According to r2SCAN, a Ga atom (neighbours O at 1.83, 1.84, 1.92 and 1.96 Å; nearest metal Zn at 3.12 Å; 1.78 Å from the defect) at an O vacancy (charge +2; the missing O was bonded to 2 Ga and 1 Zn; nearest metals Ga at 1.8 Å, Ga at 2.0 Å, Zn at 2.3 Å, Zn at 3.0 Å and Zn at 3.7 Å) in reduced-density amorphous InGaZnO4 (ρ = 5.24 g cm⁻³) (remark: such values missed their lab check; a learned potential made the glass; includes a lasting rearrangement of the glass; the sign means little, as η is near 1) has a C_Q (e²qQ/h) of ⁷¹Ga of 16.5 MHz and an EFG asymmetry parameter η of 0.98.